Ag3CrO6 (space group Cmc21) | r2SCAN | modulus of rigidity 18.5 GPa | Young's modulus of elasticity 49.5 GPa | Poisson's ratio 0.34 | ρ 5.69 g/cm^3 | modulus of hydrostatic compression 49.2 GPa | universal anisotropic index 0.67